Simulation summary

compound & symmetry & case & method & remark & formation energy per atom [eV atom⁻¹] \\
\hline
ordered Ta$_{0.5}$Nb$_{0.5}$N & Pmma & (3,3) superlattice & HSE06 & - & -1.24 \\
CaSn$_{2}$Se$_{3}$ & P$\bar{3}$m1 & - & r2SCAN & - & -1.01 \\
BaGa3Ge & I4mm & - & BEEF-vdW & doubtful: it includes the strain energy of another functional's geometry & -0.40 \\
SnGeSi$_{2}$C$_{2}$ & Pmm2 & (2,2) superlattice & PBEsol & - & 0.47 \\
Mo$_{3}$Rh & Pm$\bar{3}$n & - & PET-MAD-S 1.6 (machine-learned potential) & - & -0.03 \\
Zn$_{2}$VSe$_{2}$S$_{2}$ & C2 & (1,1) superlattice & r2SCAN & - & -0.77 \\
CrTi$_{2}$HfC$_{4}$ & Cm & - & r2SCAN & doubtful: it includes the strain energy of another functional's geometry & -0.72 \\
L12 TiIr3 & Pm-3m & - & LDA & - & -0.74 \\